## Al2O6SrTi (space group R-3, No. 148)
PET-OMat-S (machine-learned potential) results
Voigt–Reuss–Hill shear modulus: 59.15 GPa
polycrystalline Young's modulus (Hill): 151.4 GPa
elastic stiffness constant C11: 280.8 GPa
elastic stiffness constant C12: 82.76 GPa
elastic stiffness constant C13: 37.86 GPa
elastic stiffness constant C33: 187.5 GPa

## Au4La5Li2Y (space group I4mm, No. 107)
MACE-MPA-0 (machine-learned potential) results
Voigt–Reuss–Hill shear modulus: 15.19 GPa
polycrystalline Young's modulus (Hill): 40.72 GPa
elastic stiffness constant C11: 73.33 GPa
elastic stiffness constant C12: 30.40 GPa
elastic stiffness constant C13: 32.25 GPa
elastic stiffness constant C33: 51.93 GPa

## AgGaHg2Te4 (space group I-42m, No. 121)
GGA-PBEsol results
Voigt–Reuss–Hill shear modulus: 15.73 GPa
polycrystalline Young's modulus (Hill): 42.29 GPa
elastic stiffness constant C11: 58.39 GPa
elastic stiffness constant C12: 38.84 GPa
elastic stiffness constant C13: 39.09 GPa
elastic stiffness constant C33: 56.75 GPa

## AlGaSb2 (space group C2/m, No. 12)
GGA-PBEsol results
Voigt–Reuss–Hill shear modulus: 27.84 GPa
polycrystalline Young's modulus (Hill): 70.53 GPa
νH: 0.267
Vickers hardness (empirical model): 4.204 GPa
vL (polycrystal): 4.255 km/s
vt (polycrystal): 2.400 km/s
observed: Al0.5Ga0.5Sb (alloy, F-43m): Knoop hardness 335 kgf/mm² (polycrystal)